Computed values

## Si(111) with singly terminated top-layer atoms (0.9 per nm² carrying Br instead of H, any others keeping H), recoil ejection of Br from the surface, Br knocked outward at 0° to the surface normal, no atom higher, 1 Br-Si bond to the substrate, 1.15 nm² supercell at 0 K
r2SCAN molecular dynamics results
remark: not checked against measurements
residual outward E_k of escaped Br (est., E_recoil = 4.775 eV): 0.20 eV
residual outward E_k of escaped Br (est., E_recoil = 5.467 eV): 1.04 eV